| crystal | symmetry | case | method | remark | result |
|---|---|---|---|---|---|
| diamond cubic Si | Fd-3m | interstitial Re, charge -1, spin 1, about Td symmetry, nucleus: Re with 10 Si at 2.46 to 2.71 Å, part of the defect and with the most spin | r2SCAN on HSE06 geometries | sensitive to the k-mesh | local spin population from Voronoi analysis 0.498 electrons |
| monoclinic HfO2 | P21/c | interstitial Hf, charge +1, spin 1/2, about C1 symmetry, nucleus: Hf with 7 O at 2.04 to 2.25 Å, 5.26 Å from the atom with the most spin | HSE06 hybrid DFT | - | local spin population from Voronoi analysis 0.006 electrons; d-orbital spin population in the atom's PAW sphere 0.005 electrons |
| beta-silicon nitride | #176 | substitutional C on the Si site complexed with substitutional C on the Si site, charge -1, spin 1/2, about C1 symmetry, nucleus: Si with 4 N at 1.73 to 1.78 Å, 2.99 Å from the atom with the most spin | HSE06 hybrid DFT | this charge is never the stable one | local spin population from Voronoi analysis 0.014 electrons; spin-up minus spin-down s occupation in the atom's PAW sphere 0.004 electrons; p contribution to the site's PAW-sphere spin magnetisation 0.006 electrons; d-orbital spin population in the atom's PAW sphere 0.002 electrons |
| alpha-quartz silica | #154 | substitutional C on the Si site complexed with substitutional Sn on the Si site, charge +1, spin 1/2, about C1 symmetry, nucleus: Si with 4 O at 1.60 to 1.67 Å, 1.67 Å from the atom with the most spin | DD-PBE0 on HSE06 geometries | - | local spin population from Voronoi analysis -0.003 electrons |
| 4H-SiC | P63mc | As on Si's site next to interstitial C, 4H polytype, charge 0, spin 1/2, on the hexagonal site of Si, about Cs symmetry, nucleus: Si with 5 C at 1.85 to 2.16 Å, 2.16 Å from the atom with the most spin, mean of 2 alike | r2SCAN on HSE06 geometries | - | local spin population from Voronoi analysis 0.032 electrons |